Computed values

SiGe (Cm) was studied in HSE06@PBE, where its computed band gap equals 1.05 eV. In experiments on Si0.5Ge0.5 (alloy, amorphous), the optical gap is 1.45 eV (film, hydrogenated a-Si,Ge:H, about 50 at.% Ge, glow discharge, Tauc plot). Within DFT (PBEsol), TaW3Ag (Cm) (-1% uniaxial strain along [001]) (remark: doubtful: the average over energy may be far from the value at the Fermi level itself, and can even change the other way) is found to have a density of states within about 0.2 eV of the Fermi level of 0.634 states/eV per atom. hexagonal ZnS was studied in DFT (PBE), where its computed smallest direct gap equals 2.074 eV. Measurements on it find a band gap of 3.91 eV (2H, 2 K, gap at Gamma). Within r2SCAN meta-GGA, ScNbZr2F6 (Amm2) (under an applied pressure of 1.5 GPa) is found to have a computed band gap of 0.00 eV. ScB3N4 (Imm2) (under an applied pressure of 3 GPa) was studied in DFT-LDA, where its volume equals 9.2 Å³ per atom. TiTaNbRu3 (Amm2) (-1.2% isotropic strain within the (010) plane) was studied in DFT (PBEsol), where its volume equals 14.8 Å³ per atom. L12 Ni3Ge was studied in revTPSS (remark: doubtful), where its density of states within about 0.2 eV of the Fermi level equals 0.480 states/eV per atom. Li2TiWO6 (R3) (+2.4% uniaxial strain along [0001]) was studied in MACE-MPA-0 (machine-learned potential), where its volume equals 10.7 Å³ per atom.